At the r2SCAN level, Rb3EuV2O8 [P-3m1] shows an electron density-of-states effective mass of 6.8 m0, a conduction band effective density of states N_c at 300 K of 4.4e+20 cm^-3, an energy distance to the next-lowest conduction band with the same spin orientation of 2.79 eV, an opposite-spin CB edge relative to the overall CB minimum of 2.90 eV, an effective mass (holes) of 11 m0 and a valence band DOS mass of 11 m0.
At the r2SCAN level, LuNbO4 [P2/c] shows a lutetium 5d occupation number per atom of 1.1, a centroid of the occupied Lu 5d PDOS (E_VBM = 0) of -3.07 eV, a lutetium 4f occupation number per atom of 14, a centroid of the occupied Lu 4f PDOS (E_VBM = 0) of -1.72 eV, a niobium 4d occupation number per atom of 2.5 and a centroid of the occupied Nb 4d PDOS (E_VBM = 0) of -3.68 eV.
At the r2SCAN level, Nb4Mo3Ir [Pmmm] shows an interband ε_2 at 0.5 eV of 82, an interband ε_2 at 0.75 eV of 51, an interband ε_2 at 1 eV of 50, an interband ε_2 at 1.25 eV of 54, an interband ε_2 at 1.5 eV of 54 and an interband ε_2 at 2 eV of 34.
At the r2SCAN+rVV10 level, C11H14OS [P-1] shows an effective mass of electrons of 6.40 m0.
At the r2SCAN+U level, K3CaCe2O6 [C2/m] shows a site-projected magnetic moment of Ce of 0.49 μ_B.
According to r2SCAN, V8WMo4 [Cm] has a density of electronic states at ε_F of 0.92 per eV per atom.
At the r2SCAN level, Bi3O3S [R-3] shows a R(450 nm) of 25 %, a R(550 nm) of 22 %, a R(633 nm) of 18 % and a R(650 nm) of 19 %.
According to r2SCAN + spin-orbit coupling, C14H26N4O10 [P-1] has a VB spin splitting of 0.00 meV, a spin-splitting parameter α of the valence band of 0.00 eV Å, a conduction-band spin splitting Δ_c of 0.00 meV and a spin-splitting coefficient α_CB of 0.00 eV Å.
According to r2SCAN+rVV10, Fr3MnH5 [I4/mcm] has an effective mass of electrons of 3.80 m0.
According to r2SCAN+U, RbBaUBr6 [P-31c] has a depth of the opposite-spin VBM below the overall VBM of 2.51 eV and a width of the fully spin-polarized energy window above the CBM of 0.29 eV.
According to r2SCAN, HfFe6Sn6 [P6/mmm] has a net magnetization of 0.00 μB/atom.
At the r2SCAN+U level, Ca3MgMnO6 [R-3c] shows a mean atomic volume of 11.5 Å³ per atom.
At the r2SCAN level, TlIF6 [R-3m] shows an average Bader volume per Tl atom of 29.4 Å^3, an average Bader volume per I atom of 12.0 Å^3 and an average Bader volume per F atom of 16.7 Å^3.
At the r2SCAN+rVV10 level, Sb8Te9 [R-3m] shows an interband ε_2 at 3 eV of 14 and an interband ε_2 at 5 eV of 2.7.
According to r2SCAN, Y3Ni2Cu [P4/mmm] has a formation energy of -0.28 eV atom⁻¹.
According to r2SCAN, V6GaAl [Amm2] has a formation energy of -0.22 eV atom⁻¹.
At the r2SCAN + spin-orbit coupling level, LiPN2 [P43212] shows a r²SCAN energy gap with spin-orbit interaction of 4.99 eV.
According to r2SCAN, Ag2MoI4O14 [C2/c] has an average net Bader charge per Ag atom of 0.78 e, an average net Bader charge per Mo atom of 2.80 e, an average net Bader charge per I atom of 2.70 e and an average net Bader charge per O atom of -1.08 e.
According to r2SCAN, TlGaSiO4 [P6_3] has an average net Bader charge per Tl atom of 0.81 e, an average net Bader charge per Ga atom of 2.02 e, an average net Bader charge per Si atom of 3.33 e and an average net Bader charge per O atom of -1.54 e.
According to r2SCAN, W2Mo5 [R-3m] has a tungsten 5d occupation number per atom of 4.8, a normalized first moment of the occupied W 5d projected density of states about E_F of -3.08 eV, a molybdenum 4d occupation number per atom of 5.2 and a normalized first moment of the occupied Mo 4d projected density of states about E_F of -3.05 eV.
At the r2SCAN level, La3Ag3In8 [Immm] shows an intraband plasma frequency of 2.33 eV, an RMS Fermi velocity of 4.96 ×10⁵ m/s, a λ × ρ_0 of 48.1 ×10⁻¹⁶ Ω m², a smallest principal plasma frequency of 1.91 eV, a largest principal plasma frequency of 2.70 eV and a ρλ along the most favorable axis of 36.9 ×10⁻¹⁶ Ω m².
At the r2SCAN level, LaTiNi2Ge2 [P-3m1] shows a mean atomic volume of 17.3 Å³ per atom.
At the r2SCAN+rVV10 shifted to the HSE06 gap level, C14H15NO5S [Cc] shows a refractive index in the long-wavelength limit of 1.79, an ion-clamped dielectric constant of 3.19, an index of refraction at 589 nm of 1.85, a long-wavelength birefringence of 0.401, a birefringence at a wavelength of 589 nm of 0.504 and an Abbe no. of 14.
According to r2SCAN, Ba3TiMoO8 [R3m] has a d_NN(Mo–O) of 1.75 Å, a d_NN(Ti–O) of 1.81 Å and a d_NN(Ba–O) of 2.57 Å.